Calculated properties

MACE-MPA-0+D3(BJ) (machine-learned potential) gives triclinic C6H17SbN2O5 (No. 2) a bulk modulus B0 of 17 GPa.
r²SCAN predicts that orthorhombic Al1 Ga4 N8 Sc1 Y2 (No. 38) (-2% [001] uniaxial strain) has a median of the optical transition energies of 6.445 eV.
HSE06+D3 predicts that W2Mo2S2Te5Se (Cm) (-1.5% biaxial strain in the (001) plane) has a calculated Eg (direct) of 1.526 eV, an E_strain of 6.076 meV atom⁻¹ and a half-trace of the in-plane stress tensor (compression negative) of -3.065 GPa.
r²SCAN gives GaAl4AsSb4 (Imm2) (at 2 GPa) a unit-cell parameter a of 4.258 Å, a lattice constant b of 21.29 Å, a cell length c of 5.997 Å, a mass density of 4.519 g cm⁻³, a mean distance to the closest neighbouring atom of 2.563 Å and a minimum first-shell distance around Al of 2.446 Å.
HSE06 predicts that Ba4TiRuO8 (Cmmm) (-1.5% uniaxial strain along [010], other dimensions held) has a calculated band gap Eg of 1.73 eV.
PBEsol gives Pt4MgGa5 (Cm) (+1% uniaxial strain along [001]) a V/N of 16.5 Å3/atom.
PET-OMat-S (machine-learned potential) gives trigonal B6 Bi3 P1 Sb2 (No. 156) a bulk modulus B0 of 92 GPa.
HSE06 predicts that tetragonal Cl4 I2 Rb2 Sn1 (No. 139) has a calculated Eg (direct) of 2.366 eV and a median of the optical transition energies of 8.995 eV.
HSEsol gives cubic Al7 Ti1 (No. 225) a bulk modulus B0 of 101 GPa.
PBEsol gives rhombohedral Ag1 Cu1 Nb4 W2 (No. 166) a frequency of the lowest Γ-point optical mode (negative values denote imaginary frequencies) of 85.98 1/cm.
r²SCAN gives cubic Au1 Ge1 Sb1 (No. 216) (+3% [110] uniaxial strain, lateral dimensions fixed) a density of states within about 0.2 eV of the Fermi energy of 0.264 states/eV per atom, a Fermi-surface average of vF of 7.533 10⁵ m/s, an E_strain of 5.981 meV atom⁻¹ and a uniaxial stress σ (positive in tension) of 2.727 GPa.
MS-B86bl gives tetragonal Au3 Cd4 (No. 139) a density of states within about 0.2 eV of the Fermi energy of 0.307 states/eV per atom.